Relaxed structures from a DFT study of a Si vacancy near the interface of HfO2 on Si(001)

They can include metastable forms and reference structures, such as a clean host or a free molecule. Learned potentials proposed many of the starting structures, and made any amorphous part.

A periodic cell (H4Hf39O90Si103, charge -1, net moment 1 μB), relaxed in HSE06:
236
Lattice="10.8885 0 0 0 10.8885 0 -0.3885 -0.5417 31.6355" pbc="T T T"
O 1.231 9.297 0.247
O 1.168 4.236 0.381
Si 7.586 8.369 0.444
Si 5.253 10.647 0.439
Si 0.107 10.471 0.463
Si 2.365 3.134 0.601
Si 10.779 5.201 0.746
Si 7.371 3.182 0.756
Si 5.833 5.013 0.785
Si 2.133 8.142 0.968
Si 1.21 1.321 1.683
Si 6.414 1.344 1.808
Si 9.243 9.501 1.765
Si 3.841 9.429 1.914
Si 9.219 4.013 1.982
Si 3.924 4.19 1.961
Si 6.79 6.751 2.021
Si 0.773 6.763 2.308
Si 7.928 0.056 3.072
Si 10.7 2.593 3.133
Si 2.501 0.001 3.181
Si 5.282 8.102 3.229
Si 5.159 2.688 3.272
Si 2.482 5.471 3.328
Si 8.249 5.516 3.537
Si 10.191 8.199 3.589
Si 9.323 1.309 4.528
Si 1.143 3.98 4.55
Si 6.647 4.063 4.51
Si 1.076 9.527 4.522
Si 6.688 9.518 4.474
Si 3.857 1.293 4.604
Si 3.888 6.809 4.623
Si 8.347 8.174 5.51
Si 10.555 5.406 5.713
Si 5.294 -0.071 5.885
Si 10.718 0.024 5.925
Si 2.541 2.694 5.937
Si 7.973 2.681 5.882
Si 5.307 5.419 5.889
Si 2.467 8.163 5.892
Si 6.852 6.817 7.014
Si 6.63 1.307 7.248
Si 9.386 4.027 7.199
Si 1.101 6.704 7.16
Si 3.912 9.467 7.219
Si 9.377 9.484 7.204
Si 1.2 1.347 7.284
Si 3.93 4.068 7.263
Si 8.043 5.425 8.508
Si 5.379 8.102 8.46
Si 7.998 -0.065 8.589
Si 2.575 -0.047 8.581
Si 5.281 2.68 8.61
Si 10.726 2.704 8.605
Si 2.531 5.424 8.581
Si 10.718 8.107 8.57
Si 9.378 1.321 9.936
Si 6.68 4.089 9.892
Si 9.365 6.745 9.945
Si 3.991 6.766 9.884
Si 1.222 9.47 9.916
Si 6.616 9.464 9.936
Si 3.9 1.312 9.96
Si 1.195 4.05 9.977
Si 5.247 -0.056 11.311
Si -0.119 -0.034 11.27
Si 2.549 2.667 11.334
Si 8.035 2.739 11.262
Si 5.311 5.387 11.29
Si 10.733 5.41 11.341
Si 2.615 8.131 11.258
Si 7.957 8.071 11.288
Si 9.363 9.474 12.524
Si 6.605 1.414 12.556
Si 1.278 6.764 12.642
Si 1.202 1.306 12.728
Si 3.951 4.02 12.653
Si 9.379 4.045 12.726
Si 6.631 6.714 12.732
Si 3.897 9.468 12.719
Si 8.002 0.026 13.753
Si 10.715 8.135 13.887
Si 2.658 5.397 14.026
Si 2.553 -0.048 14.129
Si -0.115 2.71 14.106
Si 5.285 2.681 14.063
Si 8.005 5.359 14.137
Si 5.233 8.068 14.078
Si 6.688 9.58 15.105
Si 9.258 1.3 15.248
Si 9.484 6.76 15.345
Si 1.124 9.408 15.376
Si 3.975 1.292 15.502
Si 6.599 4.016 15.543
Si 1.321 4.083 15.455
Si 3.932 6.702 15.569
Si 8.131 8.341 16.389
Si 10.337 10.59 16.532
Si 1.994 7.598 16.591
Si 5.559 -0.024 16.707
Si 7.69 2.282 16.709
Si 0.34 5.85 16.668
Si 2.918 2.948 16.833
Si 5.146 5.192 17.059
O 9.188 9.479 17.174
O 6.648 1.102 17.26
O 7.013 7.662 17.312
O 4.034 4.004 17.508
H 8.386 2.822 17.904
O 5.019 9.907 17.948
O 10.603 0.404 18.001
H 2.21 8.025 17.992
O 2.328 2.299 18.211
O -0.03 5.41 18.18
O 5.727 5.756 18.487
Hf 5.993 7.996 19.007
Hf 9.237 10.232 19.296
Hf 1.015 1.403 19.439
O 7.728 8.98 19.41
O 1.698 10.31 19.544
O 3.929 7.912 19.582
Hf 3.707 10.021 19.711
O 10.59 2.841 19.779
O 8.094 0.892 19.895
O 4.352 1.086 19.943
Hf 10.139 4.86 19.949
O 8.604 6.148 19.875
O 5.99 3.025 20.077
Hf 3.96 3.19 20.247
O 10.113 8.764 20.325
O 2.502 4.588 20.497
Hf 6.852 4.96 20.472
O 5.507 9.752 20.636
O 8.531 3.781 20.656
O 6.53 7.118 20.715
O 10.503 0.388 20.764
Hf 6.262 0.907 20.801
O 2.106 2.004 21.049
O 4.833 5.077 21.072
Hf 3.36 6.644 21.153
Hf 8.38 7.86 21.18
Hf 9.232 2.014 21.381
O 0.348 5.294 21.544
Hf 0.871 9.602 21.485
O 1.536 7.665 21.59
O 2.962 10.093 21.636
O 7.637 9.901 21.906
O 7.343 1.933 22.216
O 4.043 2.912 22.262
Hf 1.672 3.836 22.293
O 4.448 7.691 22.341
O 9.154 6.387 22.448
O 6.919 4.958 22.518
O -0.209 2.837 22.561
O 5.245 0.494 22.662
Hf 3.195 0.88 22.762
Hf 5.713 9.145 22.784
O 3.047 5.467 22.949
O 10.221 8.768 22.88
Hf 0.175 6.789 23.016
Hf 5.026 4.564 23.248
O 1.107 -0.196 23.256
O 7.425 7.977 23.252
O 9.263 0.771 23.419
O 2.047 2.29 23.683
Hf 8.637 9.771 23.736
Hf 0.225 1.511 24.108
Hf 6.79 1.507 24.134
O 0.877 5.07 24.081
Hf 7.862 6.028 24.052
O 5.952 3.251 24.417
O 1.651 7.757 24.364
O 6.699 10.377 24.428
O 3.32 -0.23 24.513
O 5.766 6.008 24.545
O 4.998 8.615 24.787
O 9.954 6.671 24.867
Hf 2.623 6.024 24.98
O 3.683 4.281 25.112
O 8.563 4.441 25.27
Hf 1.667 9.603 25.296
O 5.15 1.342 25.647
O 0.267 2.886 25.571
O 8.862 9.63 25.73
O 0.745 0.434 25.807
O 7.996 1.535 25.799
Hf 10.541 4.832 25.813
O 7.68 7.077 25.859
Hf 4.778 10.286 25.942
Hf 5.708 7.277 26.134
Hf 4.409 3.025 26.418
O 3.69 6.859 26.504
O 1.44 5.707 26.582
Hf 9.442 7.794 26.599
O 0.358 8.752 26.742
O 3.049 9.522 26.808
Hf 7.84 3.292 26.92
O 5.974 4.165 26.95
O 6.225 9.198 27.088
Hf 8.032 -0.146 27.361
Hf 0.507 1.848 27.393
O 2.55 2.711 27.375
O 9.821 3.422 27.401
O 9.919 6.019 27.55
O 9.84 0.522 27.893
O 4.517 0.31 27.99
O 7.126 1.68 28.074
O 6.151 6.726 28.147
Hf 2.421 6.711 28.17
O 8.936 8.929 28.234
O 1.447 0.238 28.581
O 3.73 5.284 28.692
Hf -0.06 9.744 28.744
O 7.857 4.32 28.789
O 4.771 2.945 28.85
Hf 3.124 9.951 28.862
Hf 5.888 4.883 28.952
O 1.631 8.485 29.032
O 0.569 3.006 29.119
Hf 10.152 4.665 29.078
O 6.931 -0.48 29.235
Hf 2.544 3.64 29.195
O 1.263 5.395 29.205
O 4.293 8.347 29.186
Hf 6.298 8.46 29.242
Hf 5.668 1.153 29.333
O 7.454 7.376 30.538
O 4.354 -0.117 30.623
O 10.204 10.234 30.564
O 2.74 2.485 30.802
H 7.182 2.321 30.894
O 5.389 4.938 30.862
O 9.802 5.16 30.96
H 2.28 6.687 31.55
O 5.984 8.959 31.591

A periodic cell (H4Hf39O90Si103), relaxed in HSE06:
236
Lattice="10.8885 0 0 0 10.8885 0 -0.3885 -0.5417 31.6355" pbc="T T T"
O 1.338 9.375 0.151
Si 7.701 8.39 0.426
Si 0.204 10.544 0.377
Si 5.332 10.626 0.42
O 0.96 4.022 0.61
Si 2.335 3.12 0.686
Si 2.353 8.202 0.669
Si 7.479 3.151 0.808
Si 6.054 5.065 0.91
Si 10.684 5.152 0.851
Si 9.354 9.589 1.644
Si 1.256 1.293 1.741
Si 6.497 1.285 1.783
Si 4.029 4.202 1.923
Si 3.93 9.423 1.872
Si 1.085 6.763 1.966
Si 7.12 6.832 2.226
Si 9.036 3.974 2.326
Si 8.001 0.002 3.091
Si 10.59 8.223 3.138
Si 2.569 -0.041 3.186
Si 10.706 2.544 3.197
Si 5.226 2.645 3.211
Si 5.367 8.112 3.222
Si 2.572 5.471 3.259
Si 8.991 6.868 4.172
Si 6.936 3.933 4.251
Si 1.142 4.036 4.483
Si 1.175 9.47 4.505
Si 6.619 9.591 4.522
Si 9.383 1.218 4.573
Si 3.853 1.347 4.581
Si 3.975 6.779 4.575
Si 10.497 5.439 5.627
Si 5.465 5.347 5.712
Si 7.95 8.183 5.829
Si 10.739 -0.102 5.918
Si 5.235 -0.004 5.895
Si 8.012 2.609 5.861
Si 2.501 2.726 5.896
Si 2.537 8.112 5.872
Si 3.992 4.053 7.149
Si 1.071 6.731 7.108
Si 1.169 1.331 7.238
Si 9.334 4.056 7.153
Si 6.64 6.775 7.175
Si 3.882 9.488 7.221
Si 9.349 9.451 7.247
Si 6.615 1.316 7.253
Si 10.696 2.715 8.549
Si 2.529 5.4 8.481
Si 7.999 5.417 8.53
Si 5.244 8.105 8.546
Si 7.979 -0.061 8.596
Si 2.538 -0.032 8.571
Si 5.265 2.687 8.597
Si 10.7 8.086 8.584
Si 3.881 1.312 9.945
Si 9.345 1.348 9.919
Si 1.196 4.034 9.918
Si 6.643 4.083 9.906
Si 3.877 6.76 9.906
Si 1.187 9.482 9.912
Si 6.589 9.458 9.939
Si 9.345 6.727 9.951
Si 5.222 -0.056 11.306
Si 10.733 -0.016 11.255
Si 2.528 2.664 11.314
Si 8.002 2.739 11.268
Si 5.258 5.394 11.279
Si 10.73 5.388 11.315
Si 2.544 8.136 11.283
Si 7.934 8.067 11.284
Si 9.332 9.483 12.513
Si 6.573 1.412 12.559
Si 3.915 4.021 12.648
Si 1.176 1.31 12.715
Si 9.363 4.043 12.713
Si 6.593 6.718 12.719
Si 1.227 6.758 12.653
Si 3.867 9.469 12.714
Si 7.972 0.027 13.751
Si 10.671 8.139 13.886
Si 2.627 5.399 14.025
Si 2.525 -0.044 14.121
Si -0.138 2.71 14.1
Si 5.253 2.686 14.058
Si 7.979 5.362 14.117
Si 5.203 8.072 14.074
Si 6.66 9.582 15.102
Si 9.234 1.3 15.241
Si 9.444 6.764 15.343
Si 1.095 9.408 15.366
Si 3.945 1.296 15.497
Si 6.576 4.021 15.53
Si 1.294 4.083 15.454
Si 3.905 6.704 15.566
Si 8.101 8.346 16.39
Si 10.312 10.592 16.528
Si 1.964 7.598 16.584
Si 5.535 -0.016 16.701
Si 7.668 2.288 16.7
Si 0.307 5.85 16.661
Si 2.896 2.955 16.834
Si 5.129 5.2 17.055
O 6.624 1.111 17.25
O 9.162 9.483 17.169
O 6.979 7.673 17.311
O 4.018 4.009 17.501
H 8.364 2.828 17.894
O 4.995 9.921 17.942
O 10.58 0.409 17.995
H 2.178 8.027 17.986
O 2.319 2.313 18.221
O -0.056 5.409 18.174
O 5.711 5.758 18.484
Hf 5.976 8.004 19.015
Hf 9.216 10.236 19.295
Hf 0.995 1.404 19.436
O 7.715 8.98 19.409
O 1.678 10.315 19.534
O 3.908 7.922 19.568
Hf 3.687 10.026 19.701
O 10.567 2.839 19.779
O 8.077 0.896 19.901
O 4.326 1.093 19.949
Hf 10.123 4.858 19.946
O 8.588 6.147 19.873
O 5.969 3.029 20.078
Hf 3.935 3.198 20.225
O 10.099 8.767 20.316
O 2.48 4.594 20.485
Hf 6.838 4.966 20.47
O 5.491 9.757 20.626
O 8.514 3.783 20.661
O 6.519 7.123 20.721
O 10.486 0.39 20.764
Hf 6.24 0.924 20.796
O 2.083 2.006 21.048
O 4.812 5.09 21.055
Hf 3.324 6.652 21.133
Hf 8.374 7.859 21.182
Hf 9.218 2.017 21.385
O 0.332 5.282 21.546
Hf 0.847 9.6 21.478
O 1.505 7.665 21.576
O 2.938 10.088 21.625
O 7.628 9.882 21.906
O 7.329 1.94 22.222
O 4.009 2.937 22.248
Hf 1.667 3.835 22.294
O 4.434 7.681 22.328
O 9.136 6.374 22.449
O 6.895 4.954 22.52
O 5.234 0.503 22.646
O -0.214 2.831 22.568
Hf 3.188 0.875 22.74
Hf 5.704 9.128 22.768
O 3.004 5.507 22.921
O 10.195 8.754 22.869
Hf 0.154 6.776 23.008
Hf 4.984 4.603 23.208
O 1.088 -0.207 23.262
O 7.409 7.963 23.26
O 9.249 0.767 23.435
O 2.049 2.275 23.691
Hf 8.623 9.763 23.739
Hf 0.218 1.509 24.111
Hf 6.769 1.501 24.134
O 0.859 5.07 24.095
Hf 7.846 6.02 24.06
O 5.848 3.237 24.423
O 1.63 7.765 24.35
O 6.677 10.367 24.412
O 3.336 -0.269 24.475
O 5.768 5.972 24.577
O 5.002 8.565 24.791
O 9.938 6.654 24.873
O 3.629 4.318 24.993
Hf 2.581 6.055 24.983
O 8.526 4.427 25.301
Hf 1.679 9.614 25.269
O 5.144 1.289 25.59
O 0.275 2.886 25.588
O 8.837 9.616 25.736
O 0.78 0.443 25.802
O 7.951 1.536 25.812
Hf 10.516 4.821 25.831
O 7.674 7.062 25.877
Hf 4.806 10.245 25.913
Hf 4.396 3.027 26.201
Hf 5.704 7.241 26.166
O 3.682 6.807 26.541
O 1.427 5.692 26.605
Hf 9.44 7.782 26.601
O 0.354 8.76 26.714
O 3.076 9.516 26.788
Hf 7.805 3.279 26.96
O 5.863 4.032 27.064
O 6.229 9.169 27.099
Hf 8.041 -0.159 27.384
Hf 0.524 1.839 27.392
O 2.679 2.735 27.388
O 9.799 3.401 27.423
O 9.912 6.003 27.574
O 9.868 0.521 27.854
O 4.543 0.346 27.987
O 7.163 1.659 28.123
Hf 2.417 6.669 28.209
O 6.151 6.671 28.174
O 8.967 8.926 28.239
O 1.491 0.241 28.54
Hf -0.017 9.745 28.687
O 7.843 4.311 28.807
O 3.746 5.287 28.836
Hf 3.166 9.942 28.822
O 1.659 8.474 28.989
O 0.599 2.998 29.091
Hf 10.138 4.621 29.097
Hf 5.879 4.849 29.093
Hf 2.585 3.612 29.227
O 4.338 8.364 29.202
Hf 6.344 8.422 29.241
O 4.862 2.966 29.324
O 1.248 5.369 29.256
O 6.969 10.367 29.251
Hf 5.686 1.128 29.36
O 7.568 7.381 30.535
O 10.287 10.33 30.498
O 4.396 -0.129 30.634
O 2.602 2.485 30.854
H 7.536 2.397 31.012
O 9.694 4.928 31.024
O 5.623 5.161 31.051
H 2.61 6.988 31.146
O 6.039 8.908 31.589

A periodic cell (H8Hf78O180Si207, charge +2), relaxed in HSE06:
473
Lattice="10.8885 10.8885 0 -10.8885 10.8885 0 -0.3885 -0.5417 31.6355" pbc="T T T"
O -4.253 9.714 0.132
O 6.591 9.692 0.107
O 1.396 9.433 0.168
O -9.386 9.464 0.167
O 1.258 4.198 0.341
Si -3.181 8.461 0.437
Si 7.68 8.467 0.43
Si 0.19 10.517 0.405
O 1.164 15.058 0.423
Si 0.288 21.42 0.393
Si 2.466 3.119 0.575
Si -5.286 10.914 0.596
Si 5.493 10.852 0.554
Si 2.4 13.997 0.61
Si -4.992 4.995 0.741
Si 0.026 5.229 0.666
Si -8.331 8.348 0.723
Si 2.453 8.3 0.693
Si -0.001 16.159 0.719
Si 7.525 14.114 0.796
Si -4.907 15.913 0.819
Si -3.208 14.259 1.044
Si 1.288 1.375 1.721
Si -1.476 9.505 1.747
Si 9.39 9.544 1.736
Si 1.226 12.253 1.715
Si 4.069 4.152 1.947
Si -4.134 6.834 1.902
Si -6.81 9.625 1.925
Si 3.965 9.604 1.879
Si 4.037 15.009 1.938
Si -1.522 4.081 1.971
Si 1.202 6.804 1.96
Si 6.774 6.905 2.004
Si 6.642 12.31 1.974
Si -4.142 12.363 2.037
Si 1.253 17.708 1.966
Si -1.477 15.252 2.306
Si -0.057 19.229 3.099
Si -0.115 2.645 3.185
Si -0.188 8.178 3.237
Si 5.271 8.202 3.237
Si -2.742 10.899 3.212
Si 8.096 10.916 3.186
Si -8.258 10.967 3.185
Si 2.564 10.954 3.204
Si -0.111 13.571 3.236
Si -2.79 5.519 3.323
Si 2.64 5.479 3.267
Si -5.516 8.177 3.256
Si 2.693 16.389 3.285
Si 5.273 13.607 3.35
Si -5.571 13.653 3.355
Si -2.754 16.798 3.698
Si 1.249 4.055 4.541
Si 6.731 9.498 4.516
Si 1.337 14.907 4.531
Si -1.459 1.336 4.592
Si -4.197 4.111 4.612
Si -6.878 6.846 4.644
Si 3.945 6.841 4.639
Si -4.138 9.547 4.572
Si -9.638 9.582 4.593
Si 1.208 9.554 4.553
Si -1.442 12.234 4.628
Si 3.939 12.212 4.64
Si -1.452 6.838 4.68
Si -6.945 12.276 4.671
Si -4.186 15.089 4.674
Si -2.824 18.795 5.674
Si -2.834 2.712 5.933
Si -0.085 5.419 5.943
Si -8.282 8.187 5.936
Si 2.554 8.189 5.945
Si 5.362 10.837 5.936
Si -5.546 10.87 5.933
Si -2.856 13.598 5.932
Si 2.544 2.716 5.978
Si 5.251 5.44 6.013
Si -5.546 5.452 5.99
Si -2.839 8.194 5.985
Si -0.118 10.871 5.981
Si 10.74 10.858 5.962
Si 2.629 13.584 6.026
Si 0.113 16.078 6.128
Si -1.502 20.233 7.162
Si 1.198 1.338 7.319
Si -1.47 4.069 7.282
Si -4.194 6.824 7.324
Si 1.238 6.792 7.322
Si 6.689 6.786 7.258
Si -6.921 9.529 7.298
Si 3.963 9.508 7.279
Si -4.22 12.242 7.312
Si 1.232 12.231 7.325
Si 6.698 12.215 7.287
Si -1.518 14.929 7.316
Si 3.991 14.96 7.342
Si 1.264 17.712 7.322
Si 3.904 4.058 7.353
Si -1.486 9.529 7.351
Si -2.826 5.437 8.631
Si 5.318 8.146 8.63
Si 8.037 10.77 8.585
Si -8.3 10.875 8.635
Si 2.613 10.866 8.643
Si -2.85 16.336 8.638
Si -0.147 2.706 8.662
Si 2.572 5.432 8.71
Si -0.139 8.139 8.683
Si -5.588 8.154 8.662
Si -2.868 10.88 8.69
Si -5.591 13.586 8.677
Si -0.109 13.586 8.685
Si 5.344 13.565 8.679
Si 2.61 16.288 8.704
Si -0.16 19.012 8.663
Si -1.499 1.298 9.958
Si 1.2 4.049 10.049
Si -4.181 4.084 9.98
Si -6.921 6.797 10.041
Si -1.498 6.766 10.035
Si 3.982 6.78 10.023
Si -9.653 9.507 9.978
Si -4.255 9.51 10.036
Si 1.253 9.508 9.994
Si 6.645 9.49 10.008
Si -6.974 12.218 10.023
Si 3.935 12.218 10.017
Si -1.504 12.25 10.029
Si -4.207 14.976 9.984
Si -1.501 17.646 10.036
Si 1.217 14.946 10.057
Si -0.112 -0.014 11.328
Si -2.838 2.712 11.316
Si -0.098 10.884 11.337
Si 2.563 2.679 11.399
Si -5.557 5.39 11.37
Si -0.145 5.411 11.414
Si 5.329 5.401 11.381
Si -2.917 8.095 11.36
Si 7.971 8.091 11.361
Si -8.312 8.153 11.362
Si 2.603 8.152 11.358
Si 5.267 10.849 11.377
Si -5.64 10.859 11.39
Si -2.849 13.648 11.354
Si 2.579 13.561 11.401
Si -0.142 16.302 11.42
Si -1.511 9.499 12.578
Si 9.376 9.493 12.581
Si -4.289 12.322 12.626
Si 6.608 12.314 12.617
Si 3.958 4.031 12.717
Si 1.273 6.769 12.714
Si 3.963 14.922 12.717
Si 1.264 17.661 12.727
Si 1.209 1.32 12.781
Si -1.504 4.037 12.771
Si -4.245 6.732 12.792
Si 6.648 6.731 12.802
Si -6.993 9.488 12.782
Si 3.912 9.485 12.779
Si 1.216 12.214 12.789
Si -1.505 14.95 12.798
Si -2.887 10.931 13.798
Si 8.002 10.926 13.8
Si -0.174 8.149 13.938
Si -0.184 19.036 13.951
Si 2.662 5.406 14.085
Si -5.658 8.079 14.127
Si 5.237 8.081 14.134
Si -5.604 13.585 14.127
Si 5.291 13.58 14.12
Si 2.662 16.294 14.086
Si -0.114 2.717 14.157
Si -2.879 5.355 14.178
Si -8.337 10.856 14.183
Si 2.563 10.854 14.181
Si -0.112 13.609 14.163
Si -2.878 16.259 14.203
Si -4.206 9.594 15.134
Si 6.685 9.595 15.141
Si -1.637 1.317 15.285
Si -1.638 12.206 15.286
Si -1.413 6.766 15.373
Si -9.76 9.419 15.418
Si 1.132 9.418 15.411
Si -1.413 17.661 15.397
Si 1.315 4.09 15.496
Si -6.92 12.194 15.544
Si 3.974 12.194 15.542
Si 1.316 14.981 15.501
Si -4.283 4.024 15.585
Si -6.954 6.718 15.616
Si 3.934 6.717 15.617
Si -4.285 14.914 15.592
Si -2.777 8.338 16.412
Si 8.11 8.343 16.425
Si -0.562 10.589 16.541
Si 10.325 10.593 16.546
Si 1.99 7.609 16.628
Si 1.994 18.5 16.631
Si 0.333 5.862 16.688
Si -5.338 10.872 16.732
Si 5.553 10.874 16.736
Si 0.339 16.754 16.697
Si -3.203 13.175 16.762
Si 7.687 13.176 16.76
Si 2.91 2.961 16.874
Si 2.913 13.848 16.873
Si 5.143 5.198 17.091
Si 5.144 16.085 17.086
O -1.709 9.476 17.176
O 9.177 9.483 17.185
O -3.905 7.655 17.315
O 6.978 7.658 17.322
O -4.25 11.993 17.291
O 6.64 11.997 17.294
O 4.029 4.015 17.541
O 4.032 14.902 17.538
O -5.897 9.902 17.947
O -0.307 0.418 18.005
H -2.505 2.827 17.951
H 2.185 8.036 18.03
O 4.993 9.906 17.95
O -0.306 11.301 18.002
H -2.507 13.711 17.955
H 2.193 18.929 18.031
O -0.043 5.415 18.19
O -0.034 16.304 18.199
O 2.342 2.316 18.262
O 2.343 13.201 18.259
O -5.161 5.754 18.509
O 5.725 5.754 18.515
Hf -4.924 7.997 19.018
Hf 5.963 7.999 19.026
Hf -1.674 10.226 19.285
Hf 9.215 10.226 19.289
Hf 0.983 1.393 19.44
O -3.185 8.979 19.4
O 7.705 8.978 19.407
Hf 0.983 12.282 19.439
O -9.232 10.292 19.524
O 1.657 10.293 19.525
O -6.996 7.887 19.561
O 3.892 7.889 19.563
Hf -7.229 9.994 19.694
Hf 3.66 9.996 19.697
O -0.327 2.834 19.769
O -2.323 6.148 19.847
O -0.329 13.721 19.768
O -2.324 17.036 19.848
Hf -0.792 4.853 19.937
O -2.822 11.771 19.875
O 8.068 11.771 19.874
O -6.58 11.945 19.944
O 4.312 11.945 19.942
Hf -0.793 15.741 19.94
O -4.939 13.898 20.032
O 5.952 13.897 20.032
Hf -6.965 14.057 20.205
Hf 3.926 14.054 20.208
O -0.797 8.746 20.29
O -0.795 19.632 20.291
Hf -4.079 4.953 20.438
Hf -4.079 15.841 20.44
O 2.46 4.558 20.48
O 2.462 15.444 20.479
O -2.401 3.772 20.623
O -5.422 9.721 20.607
O 5.468 9.719 20.61
O -2.403 14.659 20.626
O -4.387 7.124 20.726
O 6.503 7.121 20.732
O -0.415 0.376 20.76
O -0.416 11.265 20.758
Hf -4.66 11.774 20.769
Hf 6.23 11.771 20.768
O 2.071 1.976 21.049
O 4.791 5.056 21.043
O 2.071 12.862 21.048
O 4.793 15.942 21.041
Hf 3.31 6.611 21.121
Hf 3.312 17.495 21.118
Hf -2.523 7.843 21.157
Hf -2.521 18.731 21.161
Hf -1.698 2.009 21.353
Hf -1.699 12.896 21.354
O 0.312 5.272 21.526
Hf -10.058 9.568 21.455
Hf 0.831 9.573 21.457
O 0.314 16.159 21.526
O 1.49 7.641 21.569
O -7.972 10.074 21.619
O 2.918 10.076 21.621
O 1.491 18.526 21.569
O -3.307 9.897 21.889
O 7.582 9.895 21.894
O -3.593 12.823 22.171
O 7.299 12.82 22.166
O -6.864 13.769 22.235
O 4.025 13.765 22.237
Hf 1.629 3.807 22.268
O -6.496 7.662 22.304
O 4.391 7.664 22.309
Hf 1.629 14.691 22.266
O -1.782 6.353 22.417
O -1.783 17.235 22.418
O -0.249 2.814 22.545
O -4.013 4.952 22.482
O -0.249 13.701 22.542
O -4.016 15.831 22.487
O -5.664 11.359 22.634
O 5.227 11.356 22.636
Hf -5.218 9.098 22.732
Hf 5.67 9.099 22.741
Hf -7.705 11.765 22.712
Hf 3.182 11.761 22.722
O -0.743 8.733 22.83
O -0.745 19.615 22.83
O 3.01 5.433 22.922
O 3.013 16.315 22.922
Hf 0.125 6.761 22.986
Hf 0.125 17.644 22.987
O -3.501 7.966 23.243
O 7.388 7.963 23.247
Hf -5.897 15.418 23.214
Hf 5 15.411 23.214
O -9.856 10.61 23.266
O 1.039 10.615 23.266
O -1.689 11.65 23.392
O 9.199 11.648 23.396
O 2.007 2.244 23.654
Hf 8.589 9.749 23.706
Hf -2.301 9.752 23.701
O 2.006 13.135 23.657
O 0.833 5.041 24.045
Hf -3.089 6.013 24.014
O 0.829 15.922 24.044
Hf -3.092 16.898 24.013
Hf 0.182 1.472 24.073
Hf -4.13 12.39 24.079
Hf 0.181 12.36 24.073
Hf 6.761 12.383 24.073
O 1.602 7.715 24.338
O 1.599 18.594 24.337
O -4.259 10.367 24.44
O 6.63 10.36 24.444
O -4.916 14.146 24.4
O 6.003 14.147 24.38
O -5.195 5.99 24.507
O 5.694 5.992 24.509
O -7.61 10.633 24.462
O 3.283 10.631 24.47
O -5.94 8.571 24.73
O 4.946 8.569 24.745
O -0.992 6.65 24.832
O -0.991 17.533 24.836
Hf 2.584 5.979 24.931
Hf 2.584 16.85 24.925
O 3.636 4.23 25.074
O 3.642 15.106 25.081
O -2.372 4.421 25.203
Hf -9.267 9.578 25.195
Hf 1.623 9.581 25.214
O -2.379 15.306 25.205
O 0.212 2.849 25.531
O 0.201 13.734 25.532
O -5.788 12.239 25.583
O 5.095 12.244 25.575
O -2.068 9.604 25.692
O 8.823 9.599 25.697
Hf -0.413 4.792 25.753
Hf -6.092 10.275 25.829
Hf 4.795 10.276 25.842
O -10.173 11.289 25.783
O 0.715 11.293 25.784
O -2.927 12.412 25.757
O 7.962 12.402 25.757
Hf -0.42 15.673 25.756
O -3.281 7.024 25.862
O -3.278 17.906 25.862
Hf -5.26 7.246 26.1
Hf 5.635 7.241 26.108
Hf -6.54 13.889 26.403
Hf 4.326 13.869 26.424
O 1.378 5.618 26.524
O -7.278 6.791 26.49
O 3.623 6.787 26.504
O 1.372 16.483 26.52
Hf -1.508 7.766 26.554
Hf -1.511 18.645 26.556
O 0.309 8.724 26.708
O -7.835 9.426 26.697
O 3.053 9.443 26.719
O 0.309 19.608 26.71
Hf -3.137 3.301 26.832
Hf -3.135 14.195 26.845
O -4.996 15.091 26.915
O 5.882 15.072 26.901
O -4.714 9.187 27.035
O 6.188 9.184 27.042
Hf 0.452 1.823 27.344
O 2.478 2.696 27.348
O -1.151 3.374 27.347
Hf -2.895 10.781 27.28
Hf 7.992 10.778 27.283
Hf 0.445 12.711 27.349
O 2.457 13.572 27.354
O -1.15 14.274 27.354
O -1.01 5.984 27.502
O -1.008 16.872 27.518
O -1.081 0.474 27.862
O -6.453 11.218 27.92
O 4.459 11.215 27.923
O -1.084 11.366 27.859
O -3.788 12.62 28.018
O 7.1 12.613 28.014
Hf 2.254 6.6 28.097
Hf 2.23 17.469 28.078
O 6.033 6.749 28.158
O -4.884 6.761 28.152
O -2.015 8.887 28.206
O 8.876 8.883 28.21
O -9.481 11.074 28.535
O 1.407 11.083 28.539
Hf -7.834 9.867 28.628
O -3.104 4.357 28.718
Hf -0.112 9.708 28.683
Hf 3.068 9.889 28.66
O -3.093 15.238 28.739
O 3.607 16.163 28.714
Hf -0.112 20.585 28.661
O 3.628 5.294 28.769
O 4.683 13.838 28.77
O -6.187 13.857 28.781
Hf -5.091 4.888 28.879
O 1.629 8.41 28.939
Hf -5.082 15.776 28.916
O 1.628 19.28 28.933
Hf -0.856 4.605 29.013
Hf -0.869 15.489 29.038
O 0.488 2.946 29.09
O -3.942 10.469 29.126
O 6.948 10.465 29.14
O 0.473 13.838 29.101
Hf 2.46 3.596 29.171
O 1.146 5.322 29.175
Hf -4.502 8.52 29.168
Hf 6.382 8.513 29.165
Hf -5.288 12.046 29.236
Hf 2.447 14.483 29.178
O 1.137 16.211 29.204
Hf 5.616 12.052 29.256
O -6.435 8.714 29.444
O 4.442 8.655 29.404
O 7.485 7.44 30.546
O -3.404 7.452 30.538
O -0.676 10.235 30.529
O 10.235 10.187 30.541
O -5.493 4.844 30.815
O 4.673 11.125 30.843
O -8.13 13.316 30.757
O 2.71 13.355 30.792
O -1.1 5.086 30.929
O -6.107 11.212 30.91
O -5.373 15.741 30.884
H 7.365 13.191 30.977
O -1.134 15.954 30.974
H 2.713 7.077 31.177
H 2.758 17.938 31.222
H -3.077 13.446 31.294
